Task: estimate the optB86b-vdW on r2SCAN geometries result for Rh_i diffusion in hafnium diboride (P6/mmm) (remark: not checked against measurements; may not be converged with the cell's size).
Answer: solution energy at the highest saddle (against bulk Rh) 11.04 eV